At the DFT-r2SCAN level, a V_O+2H complex in a-InZnO (In:Zn = 1:3) (over 7 sampled electron-trap-capable sites, E_C − E_F = 0 eV) (remark: a learned potential made the glass; not checked against measurements) shows a fraction of sites with thermodynamically stable charge state +2 of 100 %.
At the HSE06 (relaxed in HSE06) level, an O vacancy holding two H in amorphous In-Ga-Zn oxide (In:Ga:Zn = 3:1:1) (7 sampled sites that can trap electrons, Fermi level at the conduction band minimum) (remark: a learned potential made the glass; not checked against measurements) shows a fraction of sites with thermodynamically stable charge state +2 of 100 %.
At the HSE06 (relaxed in HSE06) level, O-vacancy defect in a-InGaZnO₄ cooled at 270 K ps⁻¹ (over 24 sampled electron-trap-capable sites, E_C − E_F = 0 eV) (remark: a learned potential made the glass; not checked against measurements) shows a fraction of sites with thermodynamically stable charge state +2 of 50 % and a fraction of sites with thermodynamically stable charge state 0 of 50 %.